substitutional Si at the C site near the interface between SiO2 and the polar faces of 4H-SiC, 3.8 Å into the 4H-SiC from interface 1, the Si face, (0001), of 4H-SiC against SiO2, at a site bonded to 4 Si
functional: HISS
remark: one site in one model; one charge is only metastable; the same calculation in HSE06 missed its lab check
transition level above valence band of 4H-SiC (+2/+1): -0.19 eV